Crystal, Space group, Case, Functional, Remark, Result
4H-SiC, -, "Ag incorporated on the Si sublattice, 4H polytype, charge -1, spin 1, on the hexagonal site of Si, about C3v symmetry, nucleus: C with 4 Si at 1.88 to 1.89 Å, 2.91 Å from the atom with the most spin, mean of 3 alike", r²SCAN on HSE06 geometries, -, site spin magnetisation (Voronoi-cell integration) 0.020 electrons
monoclinic HfO2, -, "complex of an O-site vacancy and Nb incorporated on the Hf sublattice, charge -2, spin 1/2, on the O site with 4 Hf at a mean 2.20 Å, about C1 symmetry, nucleus: Nb with 6 O at 2.08 to 2.36 Å, part of the defect and with the most spin", DD-PBE0 on HSE06 geometries, -, site spin magnetisation (Voronoi-cell integration) 0.802 electrons
monoclinic ZrO2, -, "complex of Ti incorporated on the Zr sublattice and Hf incorporated on the Zr sublattice, charge -1, spin 1/2, about C1 symmetry, nucleus: Hf with 7 O at 2.07 to 2.26 Å, part of the defect, 3.43 Å from the atom with the most spin", PBEsol on HSE06 geometries, -, site spin magnetisation (Voronoi-cell integration) 0.001 electrons
cubic Y2O3, Ia-3, "complex of N incorporated on the O sublattice and N incorporated on the O sublattice, charge +3, spin 1/2, about C1 symmetry, nucleus: Y with 4 O at 2.15 to 2.19 Å and 2 N at 2.42 Å, 2.42 Å from the atom with the most spin", DD-PBE0 on HSE06 geometries, -, site spin magnetisation (Voronoi-cell integration) 0.043 electrons
beta-Si3N4, -, "Ir interstitial defect, charge +2, spin 1/2, about Ci symmetry, nucleus: Si with 4 N at 1.71 to 1.76 Å, 3.51 Å from the atom with the most spin, mean of 2 alike", PBEsol on HSE06 geometries, -, site spin magnetisation (Voronoi-cell integration) 0.004 electrons
diamond cubic Si, Fd-3m, "Bi–vacancy pair (E center), charge -1, spin 1, about C3v symmetry, nucleus: Bi with 3 Si at 2.71 Å, part of the defect, 3.27 Å from the atom with the most spin", r²SCAN on HSE06 geometries, -, site spin magnetisation (Voronoi-cell integration) 0.000 electrons
Ge-I, -, "complex of a F interstitial defect and a monovacancy, at the measured lattice, charge -1, spin 1, about Cs symmetry, nucleus: Ge with 4 Ge at 2.45 to 2.47 Å, 4.17 Å from the atom with the most spin, mean of 2 alike", DD-PBE0 on HSE06 geometries, the ground state is unsure; probably depends on the cell's size, site spin magnetisation (Voronoi-cell integration) 0.034 electrons
rutile SnO2, -, "complex of Sb incorporated on the Sn sublattice and Ga incorporated on the Sn sublattice, charge +1, spin 1/2, about Cs symmetry, nucleus: Sn with 6 O at 2.05 to 2.09 Å, 4.72 Å from the atom with the most spin, mean of 2 alike", HSE06 hybrid DFT, -, site spin magnetisation (Voronoi-cell integration) 0.000 electrons; d-orbital spin population in the atom's PAW sphere 0.001 electrons
ZrHfO4, Pc, "complex of an O-site vacancy and Ta incorporated on the Hf sublattice, polar orthorhombic phase, Hf and Zr in alternate (001) planes, charge 0, spin 1/2, on the O site with 2 Hf and 2 Zr at a mean 2.19 Å, about C1 symmetry, nucleus: Ta with 6 O at 2.03 to 2.18 Å, part of the defect and with the most spin", DD-PBE0 on HSE06 geometries, -, site spin magnetisation (Voronoi-cell integration) 0.586 electrons
α-Al2O3, R-3c, "F on O's site next to Hf on Al's site, charge +1, spin 1/2, about C1 symmetry, nucleus: Al with 5 O at 1.77 to 2.03 Å, 2.8 Å from the atom with the most spin", DD-PBE0 on HSE06 geometries, -, site spin magnetisation (Voronoi-cell integration) 0.120 electrons
wurtzite AlN, -, "complex of Y incorporated on the Al sublattice and Hf incorporated on the Al sublattice, charge -1, spin 1, about Cs symmetry, nucleus: Hf with 5 N at 2.08 to 2.85 Å, part of the defect and with the most spin", r²SCAN on HSE06 geometries, -, site spin magnetisation (Voronoi-cell integration) 0.635 electrons
wurtzite GaN, P6_3mc, "Nb incorporated on the Ga sublattice, charge +1, spin 1/2, about C1 symmetry, nucleus: Nb with 4 N at 1.98 to 2.05 Å, part of the defect and with the most spin", DD-PBE0 on HSE06 geometries, -, site spin magnetisation (Voronoi-cell integration) 0.741 electrons
hexagonal La2O3, -, "Y incorporated on the La sublattice, charge +1, spin 1/2, about C1 symmetry, nucleus: Y with 7 O at 2.19 to 2.92 Å, part of the defect, 2.92 Å from the atom with the most spin", PBEsol on HSE06 geometries, -, site spin magnetisation (Voronoi-cell integration) -0.004 electrons